According to DFT-PBE, La2YLuO6 in P3m1 (P3m1 order with 30% unlike pairs) has a volumetric mass density of 7.100 g cm⁻³, an average distance from each atom to its closest neighbor of 2.322 angstrom, a lattice parameter a of 3.791 angstrom and a c-axis lattice parameter of 23.97 angstrom.
At the DFT-PBE level, Cu1 In1 Li2 in #225 shows a DOS within ~0.2 eV of EF of 0.304 states/eV per atom, an average vF of 10.53 10⁵ m/s, a Hill shear modulus of 20.98 GPa, an isotropic Young's modulus in the Voigt–Reuss–Hill (VRH) scheme of 54.37 GPa, a C11 of 52.60 GPa and a C12 of 40.35 GPa.
According to DFT-PBEsol, Cu2CoSnS4 in C2 has a formation enthalpy of -0.37 eV per atom.
According to DFT-PBEsol, ordered Si0.5Sn0.5 in #156 has a DOS within ~0.2 eV of EF of 0.168 states/eV per atom.
According to PET-MAD-S 1.6 (machine-learned potential), Ba1 O6 Pb1 Zr2 in #123 (+1% uniaxial strain parallel to [100]) has an average volume per atom of 14.7 Å^3/atom.
At the RPBE level, Co4 Hf1 Si4 V1 in #65 shows a DOS within ~0.2 eV of EF of 0.643 states/eV per atom, a spin polarization near the Fermi level of 20.42 % and a largest local magnetic moment (spin contribution) of 1.729 Bohr magnetons.
According to PET-MAD-S 1.6 (machine-learned potential), Mg1 Pb1 S2 in #59 has a formation enthalpy of -1.14 eV per atom.
According to DFT-PBEsol, Cu1 Zr1 in #8 (-1% biaxial strain parallel to (001)) has a DOS within ~0.2 eV of EF of 0.980 states/eV per atom.